F on O's site next to W on Hf's site in HfZrO4 (space group Pc) (polar orthorhombic phase, Hf and Zr in alternate (001) planes, charge 0, spin 3/2, on the O site with 2 Hf and 1 Zr at a mean 2.11 Å, about C1 symmetry, nucleus: F with 1 W at 2.20 Å, 1 Zr at 2.28 Å, 1 Hf at 2.32 Å and 1 O at 2.52 Å, part of the defect, 2.2 Å from the atom with the most spin) was studied in r2SCAN on HSE06 geometries, where its spin-up minus spin-down electron count in the atom's Voronoi cell equals 0.074 electrons.
Within r2SCAN+rVV10, a C atom (in C4H13HfN2O; bonded to 3 H and N; one of 4 alike) of the adsorbed product of the step O-Hf(NMe2)3* + H2O → O-Hf(NMe2)2(OH)* + HNMe2 (earlier: Hf(NMe2)4 binds at O-H and loses NMe2 as HNMe2) on surface-hydroxylated m-ZrO2(001) (7.5 OH_br/nm²) (areal coverage of 0.93 per square nanometer) (remark: the product may have lower forms) is found to have a d_C-H of 1.10 Å, a d_C-N of 1.45 Å and a vertical offset Δz from the highest non-H atom of the pre-adsorption surface of 3.8 Å.
Within r2SCAN+rVV10//rev-vdW-DF2, the reaction H2* → 2 H* on Si-terminated PtSi(011) (axes b < a < c) precovered with 12.7 Pt per nm² (cell cross-section 1.58 nm^2) (remark: the same calculation in rev-vdW-DF2 missed its lab check on clean surfaces' barriers; the layer has a lower arrangement that the search missed; the surface itself rearranges; counts from the reactant's rearranged layer; the layer is metastable; the clean surface was searched harder than the layer; it binds differently on the clean surface) is found to have a transition-state destabilization relative to the clean surface, both energies referenced to the gas (positive = less stable) of -0.58 eV.
C diffusion along the coincidence interface of Rh(111) with TiN(001) (16:11 heterointerface supercell, azimuthal angle 4.3°, misfit strain of 2.4% and -0.8% accommodated in TiN) was studied in r2SCAN (remark: this method missed its lab check; an idealized interface), where its excess energy of C on a substitutional site over the most favorable C configuration there equals 1.16 eV and its energy penalty for interstitial occupancy by C relative to its most stable state there equals 0.00 eV.
Within HSE06 on r2SCAN geometries, an O atom (bonded to 3 Ga at 1.82 to 1.99 Å) (the higher in coupling of 2 such) in amorphous Ga2O3 (defect-free, quenched sample 8) (remark: such values missed their lab check; a learned potential made the glass) is found to have a ¹⁷O QCC (C_Q) of 5.99 MHz.
Within optB88-vdW//rev-vdW-DF2, the reaction Cu(P(CH3)3)(acac)(g) + 2 Al(CH3)3(g) → CuAl(s) + Al(acac)(CH3)2(g) + P(CH3)3(g) + 4 CH3(g) (acac: acetylacetonate) (remark: this method missed its lab check, putting depositions too far uphill) is found to have an electronic energy of reaction of 4.37 eV, a Gibbs reaction energy at 200 °C, all gases at 1 bar each of 2.30 eV, a Gibbs reaction energy at 300 °C, all gases at 1 bar each of 1.94 eV and a Gibbs reaction energy at 400 °C, all gases at 1 bar each of 1.58 eV.
An O atom (bonded to 3 In; 3.75 Å from the defect) at interstitial H (charge -1; as a hydroxyl; nearest metals Ga at 2.4 Å, In at 2.5 Å, In at 2.7 Å, In at 2.9 Å and In at 3.0 Å) in a-InGaO (In:Ga = 2:1) was studied in HSE06 on r2SCAN geometries (remark: such values missed their lab check; a learned potential made the glass; the structure isn't a minimum in HSE06; it may ionize in a larger cell; metals trap two of the electrons, and in HSE06 such forms are almost never as stable as charge +1), where its ¹⁷O QCC (C_Q) equals 5.85 MHz.
An In atom (bonded to 6 O; 3.74 Å from the defect) at interstitial H (charge +1; as a hydroxyl; nearest metals Ga at 2.4 Å, In at 2.6 Å, In at 2.7 Å, In at 3.4 Å and In at 3.6 Å) in a-InGaO (In:Ga = 3:1) was studied in r2SCAN (remark: such values missed their lab check, which had only other elements; a learned potential made the glass), where its ¹¹⁵In quadrupolar coupling constant C_Q equals -221 MHz and its EFG tensor asymmetry equals 0.29.
Within rev-vdW-DF2, an ordered monolayer of the carboxylic acid C7H6O2 (R-COOH → RCOO* + H*, R = phenyl, H* on a surface anion) on bare RuO2(110) (3.4 molecules per nm², 2 per cell) (remark: this kind of calculation missed its lab check; r2SCAN+rVV10's magnetism here may be an artefact; without spin, though the layer may be magnetic) is found to have a height of the monolayer's topmost atom above that of the uncoated surface, excluding hydrogen atoms of 5.5 Å.
A substitutional cadmium impurity at the germanium site in alpha-quartz GeO2 (space group P3121) was studied in DD-RSH-CAM (remark: the host's gap may be too wide), where its (1-/2-) thermodynamic transition level above the valence band edge equals 5.15 eV and its (1-/2-) thermodynamic transition level below the conduction band edge equals 3.22 eV.
Within r2SCAN, an O atom (bonded to 3 Ga; 3.47 Å from the defect) at an O vacancy holding two H (charge 0; as two H on metals; the missing O was bonded to 2 Ga and 1 Zn; nearest metals Ga at 1.7 Å, Ga at 1.9 Å, Zn at 2.0 Å, Ga at 3.0 Å and Ga at 3.2 Å) in a-GaZnO (Ga:Zn = 5:1) (remark: such values missed their lab check; a learned potential made the glass) is found to have a ¹⁷O QCC (C_Q) of 4.88 MHz and an EFG tensor asymmetry of 0.60.
The band of the symmetric Hf-N stretch of N bonded to two C and Hf (mixed with the rock of CH3 bonded to N; symmetric N-C stretch of CH3 bonded to N; one mode per cell) at the reacting site after the step Ge-H* + Hf(NMe2)4 → Ge-Hf(NMe2)3* + HNMe2 on H–Ge(111) (one Ge–H bond per surface Ge) (supercell cross-section 1.2 nm²) was studied in PBEsol (remark: the product may have lower forms), where its ⟨d⟩ of the stretching bonds equals 2.006 Å.
Within harmonic transition-state theory on r2SCAN+rVV10//rev-vdW-DF2, the dissociation of adsorbed MoO2Br2 into adsorbed MoOBr2 and O on Al-precovered Mo(110) (14.3 Al atoms per nm²) (cell cross-section 1.12 nm^2) (remark: the same calculation in rev-vdW-DF2 missed its lab check on clean surfaces' barriers; the barrier may be far too high, as the top wasn't joined to the reactant; no saddle, as the path falls straight to the products; may be too fast, as any rise to the separated fragments isn't counted) is found to have a base-10 logarithm of the reactive sticking coefficient at 300 °C of 0.0.
A silicon–hafnium defect pair (Si_N–Hf_Si) in β-Si3N4 (charge 0, spin 1/2, on the N site with 3 Si at a mean 1.74 Å, about C1 symmetry, nucleus: Hf with 4 N at 2.02 to 2.83 Å, part of the defect, 2.68 Å from the atom with the most spin) was studied in PBEsol on HSE06 geometries (remark: the isotropic part lacks core polarization), where its Hf-177 isotropic HFCC equals 0.07 MHz and its ¹⁷⁷Hf anisotropic hyperfine parameter b (A∥ = a + 2b) equals 12.2 MHz.
Within r2SCAN+rVV10, a surface O atom (bonded to 3 Zn; 2.7 Å below the adsorbate-free surface's top heavy atom) beside intact adsorbed hexafluoroacetylacetone (enol) on wurtzite ZnO(10-10) fluorinated to 11.9 F/nm² (areal coverage of 0.75 per square nanometer) (remark: the surface is metastable, as it has a lower form; at best metastable, as a reacted form is lower; a bond of the surface opens) is found to have a shortest O–Zn bond length of 1.87 Å and a max. O-Zn bond distance of 1.91 Å.
Within HSE06 on r2SCAN geometries, an O atom (bonded to 2 Ga and 1 Zn; 2.81 Å from the defect) at interstitial H (charge +1; as a hydroxyl; nearest metals Zn at 2.4 Å, In at 2.5 Å, Zn at 2.6 Å, Ga at 2.8 Å and Zn at 3.5 Å) in a-In–Ga–Zn–O with cation ratio In:Ga:Zn = 1:3:2 (remark: such values missed their lab check; a learned potential made the glass) is found to have a ¹⁷O QCC (C_Q) of 5.75 MHz.
Ta adatom on bare WC(0001), W-terminated was studied in r2SCAN+rVV10 (remark: this method missed its lab check on metal adatoms), where its adsorption energy referenced to the isolated gas-phase atom (negative if bound) equals -6.656 eV.
Within PBE0-D3(BJ) on r2SCAN+rVV10 geometries, the reaction Al-O + HCl → Al-Cl + H-O of one molecule with one Al-O bond in Al3O3N in the amorphous state (one representative bond, length 1.72 Å, reacting Al center with 3 O and 1 N neighbors, departing O with 3 Al at 109° and 144° relative to the bond) (remark: a learned potential made the glass; the molecule falls apart with no barrier; the attacked bond doesn't fully break) is found to have a calculated zone-centre energy gap of the cell at the product geometry of 5.26 eV.
Within RPBE, diffusion of O along the Ir(111)–α-Al2O3(0001) coincidence boundary, Al2O3 being Al-terminated (3:1 heterointerface supercell, azimuthal angle 30°, misfit strain of -1.1% and -1.1% accommodated in Al2O3) (remark: the same calculation in r2SCAN missed its lab check; an idealized interface; the cell's two interfaces act on each other across the thin layer) is found to have an excess energy of O on a substitutional site over the most favorable O configuration there of 0.12 eV and an energy penalty for interstitial occupancy by O relative to its most stable state there of 0.00 eV.
HI* → H* + I* on CH2CHCHCH2-precovered Ru(0001) (2.0 CH2CHCHCH2/nm²) (cell cross-section 1.02 nm^2) was studied in harmonic transition-state theory on r2SCAN+rVV10//rev-vdW-DF2 (remark: the same calculation in rev-vdW-DF2 missed its lab check on clean surfaces' barriers), where its base-10 logarithm of the forward reaction rate constant in s⁻¹ at 200 °C equals 11.8, its base-10 logarithm of the forward reaction rate constant in s⁻¹ at 300 °C equals 12.0, its base-10 logarithm of the forward reaction rate constant in s⁻¹ at 400 °C equals 12.1 and its log10 kb (s⁻¹ per site, unit coverages) at 300 °C equals -10.2.
gaseous B(OiPr)2 (name: diisopropoxoboron) was studied in binary-encounter-Bethe (BEB) theory on G0W0 levels//ωB97X-D3(BJ) (remark: not checked against measurements), where its Maxwellian electron-impact ionization rate coefficient at Te = 2 eV equals 4.9e-16 m³/s, its Maxwellian electron-impact ionization rate coefficient at Te = 3 eV equals 3.8e-15 m³/s, its Maxwellian electron-impact ionization rate coefficient at Te = 5 eV equals 2.6e-14 m³/s and its Maxwellian electron-impact ionization rate coefficient at Te = 10 eV equals 1.4e-13 m³/s.
Within one-shot HSE06 on r2SCAN+rVV10 orbitals and geometries, a free-standing (110)-cut membrane of rutile-structured SnO2 (P42/mnm) comprising 6 cationic layers (p(2×1), clean surfaces, 1 Ti on Sn sites per 43 Å², dopants one cation layer below the surface) (remark: not checked against measurements; the k-mesh can miss a band edge) is found to have a vacuum level on the side nearer the dopants minus the valence band edge energy of 8.70 eV, a VBM depth below the far-side vacuum level of 8.54 eV, an electron affinity of the surface near the dopants of 6.32 eV, an electron affinity Eea of the film face away from the dopants of 6.17 eV and a calculated energy band gap (counting any surface states) of 2.37 eV.
Within LAK + Landauer transport, H at the Σ3 (112)[1-10] symmetric tilt grain boundary in fcc Ir (interstitial, 2.76 solute atoms per nm²) (remark: the same calculation in r2SCAN missed its lab check on pure metals' clean boundaries; may not be converged; the boundary changed form in its last relaxation) is found to have a solute-induced increase in specific grain boundary resistance of -0.034 fΩ m², a specific resistance (resistance × area) of 0.569 fΩ m², an average probability of electron reflection of 52.8 % and a G/A (Landauer) of 0.9283 ×10¹⁵ S/m².
A C atom (bonded to 3 H and C; one of 2 alike) of intact adsorbed acetylacetone (enol) on bare bixbyite In2O3(111) (coverage 0.56 per nm²) was studied in HSE06 ΔSCF on r2SCAN+rVV10 geometries (remark: not checked against measurements; at best metastable, as a reacted form is lower), where its C 1s chemical shift relative to C bonded to 3 H and C in gas-phase Hacac, mean of 2 such atoms equals -1.41 eV.